Formula; Space group; Case; Method; Calculated minimum direct band gap [eV]; measured
Al4PAs3; No. 156; -; DFT-HSE06; 2.580; -
Sc5Al2N7; R-3m; +1.5% biaxial strain in the (0001) plane; DFT (LDA); 1.278; -
TiO2(B); C2/m; -; mTASK; 4.059; TiO2 (anatase, I41/amd): smallest direct gap 3.5 eV
CsPbBr3; No. 167; +3% equibiaxial strain in (0001); GW (G0W0 from r²SCAN); 3.378; -
CsTlSe; No. 12; -; DFT-HSE06; 2.233; -
In4Te2SeS; No. 160; -; HISS; 1.272; -
Ba3CdO4; No. 65; at the lattice parameters of Ba3SrO4; DFT-HSE06; 2.880; -
Y2ScInN4; Pmmm; at 2.5 GPa; DFT-HSE06; 1.763; -
CdGa2Se4; No. 111; at the lattice parameters of MgGa2Se4; DFT-HSE06; 2.060; unstrained CdGa2Se4 (I-4): smallest direct gap 2.5 eV (photoconductivity)
YAgSe2; No. 12; -0.5% equibiaxial strain in (010); HSE12; 2.948; -
NaAuH2; No. 166; -; DFT-r2SCAN; 2.273; -
Zn2Al2Se5; No. 164; -; PBEsol+D3(BJ); 0.472; -
KNa2LaI6; R3; +1% biaxial strain in the (0001) plane; DFT-PBEsol; 3.178; -
Mg2HgO3; No. 131; -; DFT-r2SCAN; 0.931; -
Sn3O4; Pbam; -; revTPSS; 1.168; -
CdIn4P4S; R3m; -; DFT (LDA); 0.463; -